Crystal; Space group; Functional; Mean atomic volume [A^3/atom]
BaLaAuSe3; Cmcm; r2SCAN+rVV10; 28.2